Calculated properties

one-shot HSE06 on r2SCAN+rVV10 orbitals and geometries run on free-standing (-111) slab of monoclinic (P21/c) HfO2 with 5 cation layers, both in-plane lattice parameters strained by -3%, bare faces (remark: not checked against measurements) finished: E_surf (mean of both faces, relative to the equally strained crystal) = 0.97 J/m², energy relative to the unstrained bulk monoclinic (P21/c) phase = 353.2 meV per cation, energy of the corresponding bulk at the same strain with respect to unstrained monoclinic (P21/c) bulk = 105.7 meV per cation
r2SCAN+rVV10 on rescaled PBEsol geometries run on NiAl(201) [Pm-3m, cubic], unreconstructed, vicinal to Al-terminated (100), most stable step-edge termination (PBEsol, mid-range chemical potentials), lowest-coordinated atom 8-fold Al, deficit of 0.5 Al atoms per period relative to bulk plus terraces (remark: not checked against measurements) finished: E_surf (chemical potentials midway between the pure elements' limits) = 2.21 J/m²
r2SCAN+rVV10 run on t-ZrO2 (101) slab in vacuum (P42/nmc, 5 cation layers), indexed in a 3.6 × 3.6 × 5.2 Å basis, double-sided H2O adsorption, 1 per side per 45 Å² cell (remark: this method missed its lab check) finished: E_surf (mean of both faces, relative to the crystal and free H2O at 0 K) = 0.86 J/m², adsorption energy per H2O relative to the bare film (negative if favorable) = -1.716 eV
PBEsol on r2SCAN+rVV10 geometries run on free-standing (010) slab of monoclinic (P21/c) Hf0.5Zr0.5O2 with 6 cation layers, hafnium and zirconium occupying alternate planes, 1 HCl added to each face of the 27 Å² cell (remark: not checked against measurements) finished: E_surf (mean of both faces, relative to the crystal and free HCl at 0 K) = 0.68 J/m², total energy referenced to the bulk monoclinic (P21/c) crystal and isolated HCl molecules at T = 0 K = 188.5 meV per cation, adsorption energy per HCl relative to the bare film (negative if favorable) = -1.183 eV
PBEsol in Quantum ESPRESSO on r2SCAN+rVV10 geometries run on a free-standing (001) film of 10 cation layers cut from rutile (P42/mnm) TiO2, bare (remark: not checked against measurements) finished: E_surf (mean of both faces) = 1.34 J/m²
r2SCAN+rVV10//rev-vdW-DF2 run on WAl5(10-11) [P6322, hexagonal], outer planes as cut: Al/Al/Al/Al at depths of 0.0/0.3/0.6/1.0 Å, number 1 by rising energy of 3 such terminations, which differ deeper down (remark: not checked against measurements) finished: E_surf (at mid-range chemical potentials) = 1.82 J/m²
PBEsol on r2SCAN+rVV10 geometries run on free-standing (110) film of 11 cation layers cut from zinc blende (F-43m) ZnO, bare slab, Miller indices for a 4.5 × 4.5 × 4.5 Å cell (remark: not checked against measurements) finished: E_surf (mean of both faces) = 1.04 J/m², excess energy over wurtzite bulk (P63mc) = 185.6 meV per cation, energy of the crystal that it was cut from relative to the bulk wurtzite (P63mc) phase = 13.9 meV per cation, magnitude of the vacuum-level step across the film = 0.00 eV
one-shot HSE06 on r2SCAN+rVV10 orbitals and geometries run on a free-standing (0001) film of 6 cation layers cut from wurtzite (P63mc) AlN, 2×2 cell, with 3 × (OH⁻ added on the positive face and H⁺ added on the negative face) per 33 Å² cell (remark: not checked against measurements) finished: E_surf (mean of both faces, relative to the crystal and free H2O at 0 K) = -0.04 J/m², formation energy from bulk wurtzite (P63mc) and free H2O molecules at 0 K = -6.5 meV per cation
one-shot HSE06 on r2SCAN+rVV10 orbitals and geometries run on (100)-cut slab of θ-Al2O3 (C2/m) with 6 cationic layers and vacuum on both sides, indices referred to a 11.8 × 2.9 × 5.6 Å cell, in-plane lattice parameters optimized, as-cut areas used, clean surfaces (remark: not checked against measurements) finished: E_surf (mean of both faces) = 0.65 J/m², energy relative to the bulk α (corundum, R-3c) phase = 155.7 meV per cation, energy of the crystal that it was cut from relative to the bulk α (corundum, R-3c) phase = 45.1 meV per cation
RPBE//rev-vdW-DF2 run on Ru(0001) [P63/mmc, hexagonal] (remark: not checked against measurements) finished: E_surf = 2.38 J/m²
one-shot HSE06 on r2SCAN+rVV10 orbitals and geometries run on free-standing fluorite-type CeO2 (Fm-3m) nanosheet with (111) faces and 5 cation layers, pristine surface (remark: not checked against measurements) finished: E_surf (mean of both faces) = 0.80 J/m², energy relative to the bulk cubic (fluorite, Fm-3m) phase = 255.6 meV per cation
r2SCAN on r2SCAN+rVV10 geometries run on unsupported (110) slab of rutile GeO2 (space group P42/mnm) containing 4 cation layers, cell: 2×1, cell area: 36 Å², H2O uptake: 1 per face per cell (remark: the same calculation in r2SCAN+rVV10 missed its lab check) finished: E_surf (mean of both faces, relative to the crystal and free H2O at 0 K) = 0.53 J/m², adsorption energy per H2O relative to the bare film (negative if favorable) = -1.412 eV
DFT-PBEsol run on TiN(331) [Fm-3m, cubic], unreconstructed, vicinal to N-terminated (111), most stable step-edge termination (PBEsol, mid-range chemical potentials), lowest-coordinated atom 3-fold N, deficit of 0.67 N atoms per period relative to bulk plus terraces (remark: not checked against measurements) finished: E_surf (chemical potentials midway between the pure elements' limits) = 3.20 J/m²
r2SCAN+rVV10 on rescaled PBEsol geometries run on NiSi2(113), fluorite-type, no reconstruction, stepped surface with (111) terraces ending in a full Si-Ni-Si layer, edge termination ranked second in stability by PBEsol at the midpoint of the chemical potential range, minimum coordination number 5 (on Si), 1 extra Si atom per period with respect to the crystal and its terraces (remark: not checked against measurements) finished: E_surf (chemical potentials midway between the pure elements' limits) = 1.95 J/m²